DFT results

## HfO2/SiO2 on a (110)-oriented silicon substrate, Hf atom (bonded to 6 O at 1.89 to 2.72 Å; 5.2 Å from the defect's centre; 2.2 Å into the amorphous HfO2 from the SiO2/HfO2 interface nearest the channel's lower face) at interstitial H (charge -1; 3.7 Å into the amorphous HfO2 from the SiO2/HfO2 interface nearest the channel's lower face) in a stack
HSE06 results
remark: one small model of the interface; includes a wider rearrangement of the stack
ground-state IAO charge of Hf: 1.58 e